Computed values

compound & symmetry & case & method & remark & result & experiment \\
\hline
LiTaIrAl & F$\bar{4}$3m & - & PBEsol & - & electron effective mass 0.32 m0 & - \\
ordered GaSn$_{0.5}$Si$_{0.5}$Se & R3m & - & r2SCAN+rVV10 & without LO-TO splitting & top zone-centre optical mode 403 1/cm & - \\
YCo$_3$B$_2$ & P6/mmm & external pressure of 20 GPa & r2SCAN & - & calculated band-gap energy 0.00 eV & YCo3B2 (P6/mmm) at ambient pressure: band gap 0 eV (a metal, no gap) \\
NbRhPb & F$\bar{4}$3m & - & r2SCAN & - & lowest q = 0 optical phonon frequency ν$_{opt}$ (minus sign if imaginary) 159.8 1/cm; average κ$_L$ at room temperature 12.26 W/m·K; isotopically pure lattice thermal conductivity κ$_{pure}$ at room temperature, averaged over x, y and z 12.29 W/m·K & - \\
RhNi$_3$Al$_4$ & Im$\bar{3}$m & - & HSE06 & - & ΔE$_f$ -0.84 eV atom⁻¹ & - \\
ZrOSe & P4/nmm & - & r2SCAN & - & mass density 6.861 g cm⁻³; average nearest-neighbour interatomic distance 2.432 Å; a 3.673 Å; c-axis length 6.681 Å; mean distance d$_{avg}$ of the 13 nearest atoms from the Se site 3.025 Å & - \\
CuAgHgSnSe$_2$Te$_2$ & C2 & - & r2SCAN & - & mass density 6.434 g cm⁻³; average nearest-neighbour interatomic distance 2.551 Å; a 8.746 Å; b 12.05 Å; c-axis length 6.191 Å; interaxial angle β in the conventional cell 134.4 deg & - \\
ordered ZnGa$_{1.5}$Al$_{0.5}$O$_4$ & R$\bar{3}$m & (0001) plane strained biaxially by -3% & PBEsol & - & half-trace of the in-plane stress tensor (compression negative) -12.98 GPa & - \\
BaPbSe$_2$ & P6$_3$/mmc & - & SCAN & - & harmonic mean of the directional hole effective masses 0.570 m0 & - \\
ordered Mg$_{0.5}$Zn$_{0.5}$Se$_{0.25}$Te$_{0.75}$ & P$\bar{4}$m2 & - & r2SCAN & - & volume 29.5 Å3/atom & - \\
K2NaLiSSe & Pmm2 & -1% biaxial strain in the (100) plane & PBEsol & without LO-TO splitting & top zone-centre optical mode 303 1/cm & - \\
Cr$_6$PdPtN$_2$ & Fm$\bar{3}$m & +2.25% shear, axes [001] and [110] & optB88-vdW & - & density of states within about 0.2 eV of the Fermi energy 1.393 states/eV per atom; largest on-site spin moment 0.006 μB & - \\
Cd3Zn2STe4 & Cm & - & PBEsol+D3(BJ) & - & calculated smallest direct gap 0.589 eV & - \\
ordered Ta$_{0.5}$Nb$_{2.5}$Si$_2$ & P4/m & - & r2SCAN & - & density of states within about 0.4 eV of the Fermi energy 0.521 states/eV per atom; highest Gamma-point phonon wavenumber of the calculated cell 473.5 1/cm; ΔE$_{mix}$ vs. P4/mbm Nb$_3$Si$_2$ and P4/mbm Ta$_3$Si$_2$ -11.55 meV/atom & - \\
MgPtCuGa & F$\bar{4}$3m & - & PET-OMAD-S (machine-learned potential) & without LO-TO splitting & top zone-centre optical mode 298 1/cm & - \\
MgScCu & P$\bar{6}$2m & same cell size and shape as MgScRh & r2SCAN & - & room-temperature resistivity 36.1 uOhm cm & - \\